Computed values

F-modified TiN(100) (16.8 F nm⁻² added to the bare surface), recoil ejection of TiF from the surface, surface-normal impulse toward the vacuum on all of TiF, linked to the slab by 5 Ti–N bonds, its Ti located 1.80 Å below the uppermost atom, 0.71 nm² cell at 0 K by r2SCAN meta-GGA -> ⟨d(Ti-N)⟩ to the surface before the kick 2.16 Å, intra-group Ti-F bond length in the unkicked structure 1.80 Å, sum of Bader charges over the group's atoms prior to recoil 1.39 e, initial Bader charge of the Ti recoil atom 2.02 e, average QTAIM charge of the N atoms directly bonded to it before the impulse -1.64 e